Computed values

monoclinic ScGaO$_3$ (C2/m) by DFT-PBEsol (remark: doubtful) → hole conductivity effective mass (directional harmonic mean) 1.354 m₀
cubic CsTlSnCl$_6$ (F$\bar{4}$3m) by DFT (LDA) (remark: doubtful) → hole conductivity effective mass (directional harmonic mean) 1.202 m₀
monoclinic MnFeS$_2$O$_8$ (C2/m) by PBE+U (remark: doubtful) → hole conductivity effective mass (directional harmonic mean) 7.339 m₀
Sn3SiC4 (P-43m) by DFT-r2SCAN → hole conductivity effective mass (directional harmonic mean) 0.502 m₀, largest normal-mode wavenumber at the simulation cell's Brillouin-zone center 698.4 cm⁻¹, alloy formation enthalpy from the F$\bar{4}$3m parent compounds SiC and SnC 72.10 meV per atom
red HgI$_2$ by PBE+D3(BJ) → hole conductivity effective mass (directional harmonic mean) 0.443 m₀ [expt.: HgI2 (phase not stated): hole mass = 1.025 m_e (in the basal plane, polaron mass, at 5 K or lower, cyclotron resonance)]
monoclinic Hf$_2$TiS$_6$ (C2/m) by rSCAN → hole conductivity effective mass (directional harmonic mean) 0.687 m₀
orthorhombic GaAlSbAs (I2$_1$2$_1$2$_1$) by DFT-PBEsol → hole conductivity effective mass (directional harmonic mean) 0.121 m₀, Hill-averaged shear modulus G$_H$ 34.70 GPa, aggregate Young's modulus Y (VRH) 87.53 GPa, largest normal-mode wavenumber at the simulation cell's Brillouin-zone center 350.5 cm⁻¹, alloy formation enthalpy from the P$\bar{4}$m2 parent compounds GaAlSb$_2$ and GaAlAs$_2$ 14.49 meV per atom
monoclinic SiGe$_3$O$_8$ (C2) by DFT-PBEsol → hole conductivity effective mass (directional harmonic mean) 2.829 m₀
orthorhombic BiOI (Pnma) by DFT (LDA) → hole conductivity effective mass (directional harmonic mean) 0.706 m₀
orthorhombic Cd$_4$Se$_2$STe (Pmm2) by DFT-r2SCAN (remark: doubtful) → hole conductivity effective mass (directional harmonic mean) 0.257 m₀
Zn2AlCr3S8 (R-3m) by DFT-PBE → hole conductivity effective mass (directional harmonic mean) 2.409 m₀, Hill-averaged shear modulus G$_H$ 43.49 GPa, aggregate Young's modulus Y (VRH) 111.9 GPa, largest normal-mode wavenumber at the simulation cell's Brillouin-zone center 391.4 cm⁻¹, maximum local spin moment 2.674 Bohr magnetons, alloy formation enthalpy from the I41/amd parent compounds ZnCr$_2$S$_4$ and ZnAl$_2$S$_4$ -2.979 meV per atom
Y4Sc2InGaN8 (Cm) by DFT-PBEsol → hole conductivity effective mass (directional harmonic mean) 0.566 m₀, alloy formation enthalpy from the C2/m parent compounds Y$_2$ScInN$_4$ and Y$_2$ScGaN$_4$ 3.035 meV per atom
Pb6SSe5 (C2/m) by DFT-PBE (remark: doubtful) → hole conductivity effective mass (directional harmonic mean) 0.134 m₀
monoclinic Bi$_4$Sb$_4$SeS$_5$Te$_6$ (Pm) by PBE+D3(BJ) → hole conductivity effective mass (directional harmonic mean) 0.226 m₀, alloy formation enthalpy from the R3m parent compounds Bi$_2$Sb$_2$S$_3$Te$_3$ and Bi$_2$Sb$_2$Se$_3$Te$_3$ 2.956 meV per atom
monoclinic Zr$_2$Se$_3$S$_3$ (Pm), two-dimensional structure, 1-layer by PBE+D3(BJ) → hole conductivity effective mass (directional harmonic mean) 0.241 m₀
monoclinic HfPtS$_2$Se$_2$ (Pm), two-dimensional structure, 1-layer by r2SCAN+D3(BJ) → hole conductivity effective mass (directional harmonic mean) 0.351 m₀
monoclinic Al$_3$Ga$_5$As$_8$ (Cm) by DFT-PBE → hole conductivity effective mass (directional harmonic mean) 0.115 m₀
monoclinic In$_4$TeSe$_2$S (Pm) by RPBE → hole conductivity effective mass (directional harmonic mean) 0.176 m₀
rhombohedral NiTiCl$_6$ (R3), two-dimensional structure, number of layers: 2 by PBE+D3(BJ) (remark: doubtful) → hole conductivity effective mass (directional harmonic mean) 3.930 m₀
trigonal AlIn$_5$P$_6$ (P31m) by PBE+D3 → hole conductivity effective mass (directional harmonic mean) 0.198 m₀
trigonal WSSe (P$\bar{3}$m1), two-dimensional structure, number of layers: 2 by DFT (LDA) → hole conductivity effective mass (directional harmonic mean) 0.744 m₀
calcite-type ZnCO$_3$ by DFT-PBEsol → hole conductivity effective mass (directional harmonic mean) 1.658 m₀, largest normal-mode wavenumber at the simulation cell's Brillouin-zone center 1404 cm⁻¹
Sc4GaN5 (C2/m) by DFT-PBEsol → hole conductivity effective mass (directional harmonic mean) 0.433 m₀, Hill-averaged shear modulus G$_H$ 140.4 GPa, aggregate Young's modulus Y (VRH) 346.2 GPa
tetragonal Cd$_2$SiGeAs$_4$ (I$\bar{4}$) by GLLB-SC → hole conductivity effective mass (directional harmonic mean) 0.084 m₀